{"formula": "adsorbate-free cubic-phase TaN(100) with structural distortion", "case": "C atom (bonded to 3 H and Pt; C-Pt 2.12 Å) of intact adsorbed Pt(MeCp)Me3, adsorbate coverage of 0.65 per nm²", "xc": "PBEsol ΔSCF on r2SCAN+rVV10 geometries", "remark": "its lab check passed, but had no case like this; the thin slab distorts; the surface is metastable, as it has a lower form; partly dissociated, with a bond stretched by over 18%; the slab is probably too thin, so it may be 0.4 eV off", "C 1s core-level binding energy relative to EF (calibrated against one experimental peak) [eV]": 283.84}
{"formula": "amorphous SiO2 with 4.1 F per nm²", "case": "C atom (bonded to 3 H and C) of intact adsorbed BuNH2, coverage 0.69 per nm²", "xc": "PBEsol ΔSCF on r2SCAN+rVV10 geometries", "remark": "its lab check passed, but had no case like this; one small patch, and a learned potential made the glass; the surface is metastable, as it has a lower form", "BE(C 1s) relative to E_vac of the surface prior to adsorption (single-line experimental calibration) [eV]": 290.76}
{"formula": "clean α-Al2O3(0001) surface", "case": "C atom (bonded to 2 H, N and C) of intact adsorbed HNEtMe, adsorbate coverage of 0.73 per nm²", "xc": "PBEsol ΔSCF on r2SCAN+rVV10 geometries", "BE(C 1s) relative to E_vac of the surface prior to adsorption (single-line experimental calibration) [eV]": 291.64}
{"formula": "Ge(100)-(2×1), with one OH and one H on each dimer, and every OH on the same side of the row", "case": "C atom (in C2H6In; bonded to 3 H and In; one of 2 alike) of reacted InMe3 (split into C2H6In (on O) and CH3 (on Ge)), coverage 0.78 per nm²", "xc": "PBEsol ΔSCF on r2SCAN+rVV10 geometries", "remark": "its lab check passed, but had no case like this; other products may be lower", "BE(C 1s) relative to E_vac of the surface prior to adsorption (single-line experimental calibration) [eV]": 288.54}
{"formula": "bare Pd(111)", "case": "C atom (bonded to H, 2 C and Hf; one of 5 alike) of intact adsorbed HfCp(NMe2)3, coverage 0.95 per nm²", "xc": "RPBE ΔSCF on r2SCAN+rVV10 geometries", "remark": "its lab check passed, but had no case like this; the hole is probably overscreened in this small cell; a charge-transfer final state, so the main line may lie higher", "C 1s core-level binding energy relative to EF (calibrated against one experimental peak) [eV]": 285.04}
{"formula": "clean In2O3(111) (bixbyite, space group Ia-3)", "case": "C atom (bonded to 3 H and C; C-C 1.51 Å) of intact adsorbed iPrOH, adsorbate coverage of 0.56 per nm²", "xc": "r2SCAN ΔSCF on r2SCAN+rVV10 geometries", "BE(C 1s) relative to E_vac of the surface prior to adsorption (single-line experimental calibration) [eV]": 290.43}
{"formula": "bare Co(0001)", "case": "C atom (bonded to 2 H and 2 C; one of 2 alike) of intact adsorbed BuSH, coverage 1.19 per nm²", "xc": "r2SCAN ΔSCF on r2SCAN+rVV10 geometries", "remark": "its lab check passed, but had no case like this; at best metastable, as a reacted form is lower; the hole is probably overscreened in this small cell", "C 1s core-level binding energy relative to EF (calibrated against one experimental peak) [eV]": 285.06}
{"formula": "Ir(111) (clean surface)", "case": "C atom (bonded to 3 H and C; one of 4 alike) of intact adsorbed Hf(NEtMe)4, adsorbate coverage of 0.63 per nm²", "xc": "PBEsol ΔSCF on r2SCAN+rVV10 geometries", "remark": "its lab check passed, but had no case like this; the hole is probably overscreened in this small cell; a charge-transfer final state, so the main line may lie higher", "C 1s core-level binding energy relative to EF (calibrated against one experimental peak) [eV]": 285.06}
{"formula": "hydroxyl-covered MgO(111) bearing 13.1 bridge-bonded OH per nm²", "case": "C atom (in C5H5MgO3; bonded to H and 2 C; C-C 1.36 to 1.50 Å) of the adsorbed product of the step O-Mg(C5H5)* + O3 → O-Mg(C5H5O3)* (earlier: MgCp2 binds at O-H and loses Cp as CpH), adsorbate coverage of 1.09 per nm²", "xc": "PBEsol ΔSCF on r2SCAN+rVV10 geometries", "remark": "its lab check passed, but had no case like this; the product may have lower forms", "BE(C 1s) relative to E_vac of the surface prior to adsorption (single-line experimental calibration) [eV]": 287.02}
{"formula": "a-InGaZnO4 (6.9 OH/nm²)", "case": "C atom (in C8H19N2Ta; bonded to N and 3 C) of the adsorbed product of the step O-H* + O-Ta(NtBu)(NEt2)2* → (O)2Ta(NtBu)(NEt2)* + HNEt2 (earlier: Ta(NtBu)(NEt2)3 binds at O-H and loses NEt2 as HNEt2), adsorbate coverage of 0.86 per nm²", "xc": "r2SCAN ΔSCF on r2SCAN+rVV10 geometries", "remark": "its lab check passed, but had no case like this; one small patch, and a learned potential made the glass; the surface is metastable, as it has a lower form; the product may have lower forms", "BE(C 1s) relative to E_vac of the surface prior to adsorption (single-line experimental calibration) [eV]": 290.05}
{"formula": "(OH + H)/Si0.5Ge0.5(100) (Si–OH and Ge–H on each dimer, alternate sides of the row)", "case": "C atom (in C11H24N3Zr; bonded to H, 2 C and Zr; one of 5 alike) of reacted ZrCp(NMe2)3 (turned into C11H24N3Zr (with H from the slab, on O)), adsorbate coverage of 0.82 per nm²", "xc": "HSE06 ΔSCF on r2SCAN+rVV10 geometries", "remark": "its lab check passed, but had no case like this; one random arrangement of the alloy; other products may be lower", "BE(C 1s) relative to E_vac of the surface prior to adsorption (single-line experimental calibration) [eV]": 289.41}
{"formula": "bare Cu(100)", "case": "C atom (bonded to O and 2 C, and to Cu of the surface; C-O 1.44 Å, C-C 1.47 to 1.51 Å, C-surface Cu 2.00 Å) of intact adsorbed hexafluoroacetylacetone (enol), coverage 0.99 per nm²", "xc": "PBEsol ΔSCF on r2SCAN+rVV10 geometries", "remark": "its lab check passed, but had no case like this", "C 1s core-level binding energy relative to EF (calibrated against one experimental peak) [eV]": 285.55}
{"formula": "clean TiN(100)", "case": "C atom (in C4H10AlO; bonded to H, O and 2 C) of the adsorbed product of the step AlMe2(OiPr) → AlMe(OiPr)* + Me*, adsorbate coverage of 0.86 per nm²", "xc": "r2SCAN ΔSCF on r2SCAN+rVV10 geometries", "remark": "its lab check passed, but had no case like this; the program warned about the relaxation's electronic state; the product may have lower forms; the hole is probably overscreened in this small cell", "C 1s core-level binding energy relative to EF (calibrated against one experimental peak) [eV]": 287.60}
{"formula": "W(110) (clean surface)", "case": "C atom (bonded to H and 2 C, and to 2 W of the surface) of intact adsorbed ZrCp(NMe2)3, adsorbate coverage of 0.88 per nm²", "xc": "RPBE ΔSCF on r2SCAN+rVV10 geometries", "remark": "its lab check passed, but had no case like this; partly dissociated, with a bond stretched by over 18%", "C 1s core-level binding energy relative to EF (calibrated against one experimental peak) [eV]": 284.64}
{"formula": "clean m-HfO2(-111)", "case": "C atom (bonded to 3 H and O) of intact adsorbed SiMe3(OMe), adsorbate coverage of 0.76 per nm²", "xc": "r2SCAN ΔSCF on r2SCAN+rVV10 geometries", "remark": "its lab check passed, but had no case like this", "BE(C 1s) relative to E_vac of the surface prior to adsorption (single-line experimental calibration) [eV]": 292.02}
{"formula": "bare β-Si3N4 (0001) surface", "case": "C atom (in C5MoO5; bonded to O and Mo, and to N of the surface; C-O 1.27 Å, C-Mo 2.06 Å, C-surface N 1.44 Å) of reacted Mo(CO)6 (split into C5MoO5 (on N and Si) and CO (on N and Si)), adsorbate coverage of 0.67 per nm²", "xc": "r2SCAN ΔSCF on r2SCAN+rVV10 geometries", "remark": "its lab check passed, but had no case like this; the surface is metastable, as it has a lower form; other products may be lower; less sure, as electrons probably drifted into a level that the hole pulls down", "BE(C 1s) relative to E_vac of the surface prior to adsorption (single-line experimental calibration) [eV]": 292.66}